Task: estimate the HSE06 result for a hafnium–vacancy defect pair (HfY–VO) in cubic Y2O3 (lowest-energy configuration for each charge state) (remark: the supercell may bias an open shell's anisotropy; not checked against measurements).
Answer: change in defect formation energy at -1.5% volumetric strain under hydrostatic deformation, charge state 0 -68 meV, change in defect formation energy at +1.5% volumetric strain under hydrostatic deformation, charge state 0 60 meV, change in defect formation energy at -2% biaxial strain in the (001) plane, most favorable orientation, charge state 0 -124 meV, change in defect formation energy at +2% biaxial strain in the (001) plane, most favorable orientation, charge state 0 74 meV, formation energy at -1% strain under [110] uniaxial stress relative to the unstrained crystal, charge state 0, energetically most favourable orientation -43 meV and formation energy at +1% strain under [110] uniaxial stress relative to the unstrained crystal, charge state 0, energetically most favourable orientation -10 meV

Q: What does CCSD(T)//ωB97X-D3(BJ) give for the gas-phase dissociative electron attachment e⁻ + Mg(EtCp)(OH) → Mg(OH)⁻ + EtCp (remark: not checked against measurements)?
A: The 0 K thermochemical limit for the reaction is 2.36 eV.

Q: What does rev-vdW-DF2//r²SCAN+rVV10 give for the etch step *AlF2 + HF(g) → *AlF2-F + H (on 1 O), where F is shared with Al (HF splitting its H-F bond; once the site has reacted with 2 HF) on clean a-Al2O3 surface (at a site with one Al that starts bonded to F at 1.67, F at 1.75, O at 1.87, O at 1.89 and O at 1.94 Å, 1.11 nm² cell) (remark: not checked against measurements; one patch of a glass that a learned potential made; other bonds change too)?
A: The ΔE_min of the same dissociation, separated reactants → lowest product found, any bonding is -1.71 eV.

Task: estimate the harmonic transition-state theory on r²SCAN+rVV10//rev-vdW-DF2 result for the dissociation of adsorbed CH2CH into adsorbed CH2C and H on the Si/Ti-terminated Ti5Si3(0001) surface (remark: the same calculation in rev-vdW-DF2 missed its lab check on barriers; run without spin, with rev-vdW-DF2's change with spin added; the program warned about an electronic state; an adsorbed atom has sunk below the surface).
Answer: log10 kb (s⁻¹ per site, unit coverages) at 300 °C -2.8

Task: estimate the HSE06 on r²SCAN geometries result for a Zn atom (bonded to 5 O at 1.96 to 2.24 Å) in amorphous mixed oxide of indium, gallium and zinc in the atomic proportions 2:3:1 (quenched structure 7, no defects) (remark: such values missed their lab check; a learned potential made the glass).
Answer: zinc-67 quadrupolar coupling C_Q 31.2 MHz

Q: What does r²SCAN+rVV10 give for an S atom (in CH3O3S; bonded to 3 O and C; accepting an H bond from O) of the adsorbed product of the step OH* + MeSO3H → O3SMe* + H2O on hydroxylated β-Ga2O3(010), with 5.8 terminal OH and 5.8 bridging OH per nm² (coverage 0.73 per nm²) (remark: the product may have lower forms)?
A: The length of the shortest sulfur–oxygen bond is 1.45 angstrom, the longest S-O bond distance is 1.51 angstrom, the r(S-C) is 1.76 angstrom, the acceptor···H separation in the H bond accepted from O–H is 2.47 angstrom and the z coordinate relative to the highest non-hydrogen atom of the slab without adsorbate is 0.8 angstrom.

Q: What does r²SCAN+rVV10 give for F-adsorbed W(100) (θ = 30.0 F/nm², initially adsorbate-free surface) (in-plane supercell area: 0.80 nm2) (remark: a rebuilt layer, which a real surface needn't reach; r2SCAN+rVV10's magnetism here may be an artefact)?
A: The number of back bonds broken in the simulation cell is 11.

Task: estimate the rev-vdW-DF2 result for the band of the C-C stretch of CH bonded to two C and Hf (the lower in wavenumber of 2 such; one mode per cell) at the reacting site after the step O-H* + O-Hf(C5H5)(NMe2)2* → (O)2Hf(C5H5)(NMe2)* + HNMe2 (earlier: HfCp(NMe2)3 binds at O-H and loses NMe2 as HNMe2) on amorphous SiO2 with 4.1 OH/nm² (slab model with a cell area of 1.5 nm²) (remark: not checked against measurements; one small patch, and a learned potential made the glass; the product may have lower forms).
Answer: infrared intensity per cell for polarization perpendicular to the surface 2.1 km/mol

Q: What does rev-vdW-DF2 give for CCCHC(CF2)O on Al/Cu-terminated θ-CuAl2(101) (remark: this method missed its lab check)?
A: The ΔEf [CH4(g)/H2O(g)/HF(g)/H2(g) reference] is 7.98 eV.

Q: What does harmonic transition-state theory on rev-vdW-DF2 give for the reaction Ru(dmpd)2* → Ru(CH3C(CH)CHC(CH2)CH3)(dmpd)* + H* on Ru(10-15) precovered with 5.9 O per nm² (1.69 nm² cell, dmpd: 2,4-dimethylpentadienyl) (remark: this method missed its lab check on clean surfaces' barriers; the layer rearranges into a higher form than its reference, and a lower one may exist; the search may have missed a lower arrangement of the layer; may be too fast, as any rise to the separated fragments isn't counted)?
A: The decadic logarithm of the forward rate coefficient in s⁻¹ at 200 °C is 9.7, the decadic logarithm of the forward rate coefficient in s⁻¹ at 300 °C is 10.3, the decadic logarithm of the forward rate coefficient in s⁻¹ at 400 °C is 10.7 and the log10 γ (reaction probability per gas-phase collision with the surface, no blocking by the layer, 300 °C) is 0.0.

Task: estimate the DD-PBE0 on HSE06 geometries result for a zirconium–nitrogen defect pair (Zr_Hf–N_i) in monoclinic HfO2 (P21/c) (charge 0, spin 1/2, about C1 symmetry, nucleus: Zr with 7 O at 2.05 to 2.32 Å and 1 N at 2.73 Å, part of the defect, 2.73 Å from the atom with the most spin) (remark: this charge is never the stable one).
Answer: ⁹¹Zr quadrupole coupling constant CQ -40.7 MHz and N↑ − N↓ in the atom's Voronoi cell 0.004 electrons

Q: What does RPBE//r²SCAN+rVV10 give for the reaction O-H* + InMe2(dmp) → O-InMe2* + NMe2Pr (first ligand exchange; dmp = 3-dimethylaminopropyl) on hydroxylated bixbyite In2O3(111) with 3.4×10¹⁴ cm⁻² bridging OH groups (1.78 nm² simulation cell) (remark: not checked against measurements; a bond of the adsorbed molecule has already changed)?
A: The E_ads of the unreacted molecule (negative = bound) is 0.68 eV.

Q: What does RPBE//r²SCAN+rVV10 give for the reaction 1/2 O2(g) → O(surface) on O-adsorbed Ta(110) (θ = 19.6 O/nm², initially adsorbate-free surface) (in-plane supercell area: 0.92 nm2) (remark: r2SCAN+rVV10 missed its lab check; a rebuilt layer, which a real surface needn't reach)?
A: The coverage-averaged reaction energy, 0 → this coverage is -4.00 eV and the ΔEr averaged over the coverage interval starting at 13.0 nm⁻² and ending at this coverage is -3.66 eV.

Q: What does optB88-vdW//rev-vdW-DF2 give for dissociation of adsorbed AlFI into AlF* and I* on Al-terminated ZrAl3(110) (D0₂₃ structure) (remark: this method puts whole depositions too far uphill)?
A: The ΔrE for separately adsorbed species is 0.13 eV.

Q: What does r²SCAN on HSE06 geometries give for a gallium–scandium defect pair (GaSi–ScSi) in 4H-SiC (4H host, one h and one k site of the Si sublattice, -1 charge state, spin-1/2, near-Cs symmetry)?
A: The total spin-up minus spin-down population of the C atoms is 0.87 electrons, the total spin-up minus spin-down population of the Ga atoms is 0.00 electrons, the total spin-up minus spin-down population of the Sc atoms is 0.10 electrons and the total spin-up minus spin-down population of the Si atoms is 0.02 electrons.

Task: estimate the r2SCAN result for a carbon–vacancy defect pair (CAs–VAs) in GaAs (total magnetic moment 1 μB for q = +1 and 0 μB for q = 0) (remark: one charge is never the lowest (negative U); one vibration describes it poorly; one charge would lose its carrier to a band; from an extrapolated curve; such values missed their lab check).
Answer: Huang–Rhys factor on the q = +1 potential energy surface, starting from the q = 0 structure 69

Task: estimate the r2SCAN result for Ni2Al3 (P-3m1) (D5₁₃ lattice, pulled along [10-10], other five stress components held at zero).
Answer: transverse strain along [-12-10] at 15% tensile strain -5.6 %, transverse strain along [-12-10] at 17.5% tensile strain -6.8 %, transverse strain along [-12-10] at 20% tensile strain -8.2 % and transverse strain along [-12-10] at 22.5% tensile strain -9.9 %

Task: estimate the r²SCAN+rVV10 result for the etch step *TiCl2 + *O + HF(g) + H2O(g) → *TiCl2-F + *O-H + H2O(g), where F is shared with Ti (HF splitting its H-F bond over TiCl2 and O, with H2O as the proton's relay) on rutile TiO2(110) slab chlorinated to 2.6 terminal Cl and 2.6 bridging Cl per square nanometer (reactant geometry around one Ti of the site: r(Ti-O) = 1.83, 1.84, 1.96, 2.01 Å, r(Ti-Cl) = 2.47, 2.50 Å, in-plane cell area 1.15 nm²) (remark: includes the strain of a crowded layer; other bonds change too; sensitive to the slab's thickness; the product isn't quite the equation's).
Answer: ZPVE correction to ΔE_rxn (separated products relative to separated reactants) 0.14 eV

Q: What does DD-RSH-CAM give for vanadium at the aluminum position in Al8SbAs7 (F-43m) (ordered-alloy host, Wyckoff position 16e, coordinated by 3 As and 1 Sb (mean bond length 2.49 Å))?
A: The minimum V–As interatomic distance in charge state 0 is 2.49 angstrom, the displacement of V from the lattice site in charge state 0 is 0.07 angstrom, the minimum V–As interatomic distance in charge state -1 is 2.55 angstrom and the displacement of V from the lattice site in charge state -1 is 0.23 angstrom.

Q: What does r²SCAN molecular dynamics give for one impact of a neutral 25 eV Xe atom on clean Cu(111) surface (launched straight down at a 0 K slab, toward a spot 0.1 Å from the highest Cu atom, on a line 0.10 Å from a top Cu and 1.36 Å from another Cu 2.1 Å below the top, depths counted down from the highest host atom, negative values lying above it) (remark: one trajectory, not a mean)?
A: The E_kin of the projectile at 1.3 fs is 25.04 eV, the E_kin of the projectile at 11.6 fs is 25.04 eV, the E_kin of the projectile at 22.3 fs is 25.01 eV, the E_kin of the projectile at 33 fs is 24.40 eV, the E_kin of the projectile at 44.2 fs is 18.84 eV and the E_kin of the projectile at 49.4 fs is 11.74 eV.

Q: What does r²SCAN molecular dynamics give for a primary N recoil in BN (hexagonal BN structure, bonded to 3 B, 192-atom cell at 0 K, at r2SCAN+rVV10's lattice, kicked about 3° off [-1010], 3° from pointing at a bonded neighbour, on a line that passes 0.1 Å from the B atom 1.4 Å ahead, one trajectory after a recoil of 88.7 eV)?
A: The elapsed time t at peak PE is 41.1 fs, the distance between the recoiling atom and its original site at the time of maximum PE is 1.51 angstrom, the minimum B–B distance reached in the cell is 1.33 angstrom, the shortest B-N interatomic distance in the supercell during the trajectory is 0.75 angstrom and the minimum N–N distance reached in the cell is 1.15 angstrom.

Q: What does ωB97M-V//ωB97X-D3(BJ) give for the reactant-side complex on the gas-phase abstraction pathway from Hf(CH3O)4 + Cl to Hf(CH3O)3(HCHO) + HCl (spin doublet) (remark: not checked against measurements)?
A: The enthalpy relative to the separated reactants at 298 K is -86.1 kJ mol⁻¹.

Q: What does PBE0-D3(BJ)/SMD//B3LYP-D4 with no outer waters give for the aqueous conversion of [WO(C6H4O2)(OH)(H2O)2] (distorted octahedral, doublet, ligand bound by 2 phenolic O) to [WO(C6H4O2)(OH)(H2O)] (trigonal bipyramidal, doublet, ligand bound by 2 phenolic O) (balanced by liquid water; ligand, in any protonation state: catecholate) (remark: not checked against measurements)?
A: The change in standard Gibbs free energy at 25 °C is -3.2 kJ mol⁻¹.

Q: What does LAK ΔSCF on r²SCAN geometries give for an O atom (neighbours Ga at 1.87 Å (which has 4 O), Zn at 1.99 Å (4 O), Zn at 2.01 Å (3 O), Zn at 2.05 Å (5 O); 3.15 Å from the defect) at an O vacancy holding one H (charge +1; as H on metal; the missing O was bonded to 2 Ga and 1 Zn; nearest metals Ga at 1.7 Å, Zn at 2.0 Å, Ga at 2.9 Å, Zn at 3.1 Å and Ga at 3.4 Å) in gallium zinc oxide (amorphous, 1 Ga per 5 Zn) (remark: not checked against measurements; a learned potential made the glass; without the cell's charged background, about 0.2 eV higher per unit of positive charge)?
A: The EB(O 1s) − ⟨EB(O 1s, defect-free film)⟩ is 0.38 eV.

Task: estimate the r²SCAN on HSE06 geometries result for a substitutional platinum atom (PtC) in diamond (C) (charge -1, spin 3/2, about Td symmetry, nucleus: Pt with 4 C at 1.88 Å, part of the defect and with the most spin) (remark: transition-metal guests' couplings missed their lab check; the orbital term is left out, and may be large; in a test radical the isotropic part was over 25% off the all-electron value).
Answer: axial hyperfine parameter b for platinum-195 (defined by A∥ = a + 2b) 0.00 MHz

Q: What does HSE06 give for an O vacancy near the interfaces of ZrO2 over SiO2 on Si(001) (located 0.1 Å into the amorphous ZrO2 film from interface 3, the second SiO2/ZrO2 interface, bonded to 1 Si atoms and 2 Zr atoms) (remark: one site in one model)?
A: The total spin magnetisation in charge state 0 is 0.00 μ_B and the shortest Si-Zr distance across the vacancy in charge state 0 is 3.00 angstrom.

Q: What does r2SCAN give for NbN (Fm-3m) ([100] tensile test under a steady hydrostatic tensile preload of 2 GPa, otherwise free to deform, stress and strain zeroed after preloading) (remark: in r2SCAN the structure is unstable, or nearly so, even before it's strained)?
A: The volume strain εV in tension at ε = 15% is 9.4 %.

Task: estimate the PBEsol on r²SCAN geometries result for calcium impurity atoms dissolved in IrSi (Pnma) (element-rich limits at μi = μi(pure element) or where a vacancy formation energy reaches zero, other compounds neglected) (remark: the same calculation in r2SCAN missed its lab check; may not be converged with the cell's size; this route is in doubt).
Answer: equilibrium activation energy for diffusion by the Si vacancy mechanism, relative to its most stable site (Ir-rich limit) 2.72 eV and equilibrium Ea for Si-vacancy-assisted diffusion from the ground-state site, Si-rich 6.57 eV

Q: What does r2SCAN give for S bound to the Ir vacancy in IrO2 (P42/mnm) (remark: not checked against measurements)?
A: The log₁₀ cv for 50% S trapping at 100 °C (cv in vacancies per host atom) is -71.9, the log₁₀ cv for 50% S trapping at 400 °C (cv in vacancies per host atom) is -40.2 and the log₁₀ cv for 50% S trapping at 800 °C (cv in vacancies per host atom) is -25.5.

Q: What does LC-ωPBE-D3(BJ)/SMD//B3LYP-D4 give for the cleavage of the Ge–O bond by HCl in water for the GeH(SiH3)2-OH cluster model of SiGe (3 additional explicit water molecules, 1 M preassociated etchant, associative pathway) (remark: this method missed its lab check; the change with temperature is unreliable)?
A: The common logarithm of the transition-state theory (TST) rate per bond per second with 1 molar pre-associated etchant at 80 °C is 9.2.

Task: estimate the PBEsol ΔSCF on r²SCAN+rVV10 geometries result for an F atom (bonded to Ta of the surface; one of 4 alike) of reacted SF4 (split into S (on Ta) and 4 × F (on Ta)) on adsorbate-free cubic-phase TaN(100) with structural distortion (areal coverage of 0.65 per square nanometer) (remark: not checked against measurements; the thin slab distorts; the surface is metastable, as it has a lower form; the slab is probably too thin, so it may be 0.4 eV off; other products may be lower).
Answer: ΔEB(F 1s) + Φ(adsorbate-free surface), relative to the average over 4 F bonded to S in gaseous SF4 -6.22 eV

Task: estimate the r2SCAN result for a Si dangling bond (backed by two Si and one O) with added OH near the interface of SiO2 on Si0.75Ge0.25(001) strained to Si (0.8 Å into the Si0.75Ge0.25 from interface 2) (remark: one site in one model; the site was built around H, so may be tight; a lower structure may be missing; not checked against measurements).
Answer: passivation reaction energy (negative if exothermic) exchanging atoms with O2 molecules and H2 molecules at a Fermi level at mid-gap of Si0.75Ge0.25 -4.09 eV and passivation energy ΔE_pass with H2O as precursor and 1/2 H2 as by-product (negative = exothermic), EF at midgap of Si0.75Ge0.25 -1.61 eV